Calculated properties

Formula	Space group	System	Theory	Remark	Result
Mo₃SeS₅	Cm, #8	2D form, 2 layers	SCAN	doubtful	electron affinity 4.07 eV
Fe₂CoO₃ (001) surface	I4/mmm, #139	6.3 Å film	GGA-PBEsol	doubtful	density of states within about 0.2 eV of the Fermi level 0.905 states/eV per atom; spin polarisation near the Fermi level -92.00 %
Cd3Zn2S3Se2	R3m	(11-20) surface, 8.1 Å film	AM05	-	electron affinity 3.92 eV
PdNiSi₄	R3̄m, #166	neutral Si-on-Pd antisite, 24-atom cell	GGA-PBEsol	-	mean outward shift of the defect site's first shell of neighbours 0.009 Å; largest shift of a host atom 0.028 Å
PtNiGe (010) surface	Pmmn, #59	11.0 Å film	r²SCAN	-	surface energy 1.64 J/m²
Rb₄PtPdC₄ (112̄0) surface	P3̄m1, #164	8.0 Å film	PBE0@PBE	-	electron affinity 1.41 eV
Nb₂VCN₂ (001) surface	I4/mmm, #139	6.7 Å film	GGA-PBEsol	-	work function 3.18 eV
Mg2Zn2Sn3GeO12	R3	-	GGA-PBE	-	formation energy -1.80 eV per atom
Sc₂ZnGeO₆	R3, #146	-	PW91	doubtful: it includes the strain energy of another functional's geometry	formation energy -2.59 eV per atom
SrAlSi	P6̄m2, #187	Ga substitutional on Si, 1 in 8	SCAN	-	density of states within about 0.4 eV of the Fermi level 0.357 states/eV per atom
spinel CuCrTiS₄	Imma, #74	-	BLYP	-	density of states within about 0.4 eV of the Fermi level 0.261 states/eV per atom; spin polarisation near the Fermi level 33.19 %; largest spin moment on one atom 2.705 μB
Hf2Zr3N5	C2/m	neutral N interstitial, 30-atom cell	r²SCAN	-	density of states within about 0.4 eV of the Fermi level 0.272 states/eV per atom
AuCu I (110) surface	-	12.0 Å film	GGA-PBEsol	-	density of states within about 0.2 eV of the Fermi level 0.356 states/eV per atom
MnZnS2	P3m1	-	GGA-PBEsol	not the ground state	volume 20.2 Å³ per atom
BeAgGaS3	P-1	(100) surface, 14.6 Å film	DFT-LDA	-	mean distance to the nearest neighbour 2.168 Å; distance between the film's outermost nuclei 16.63 Å; shortest distance between two atoms 1.968 Å
W₂S₃Te	Pmc2₁, #26	2D form, 2 layers	r²SCAN+D3(BJ)	-	hole mass (harmonic mean over directions) 1.682 m_e